{"compound": "bare IrO₂(110) surface", "system": "etch step CCl4(g) → CCl3 (on 1 Ir) + Cl (on 1 Ir), where the CCl3 is held only through its Cl, with no bond from its C to the surface (CCl4 breaking its C-Cl bond), 1.20 nm² cell", "method": "r2SCAN+rVV10", "Bader charge of the reacting Ir atom at the transition state [e]": 1.72, "Bader charge of the reacting C atom at the transition state [e]": 0.44, "Bader charge of the reacting Cl atom at the transition state [e]": -0.31}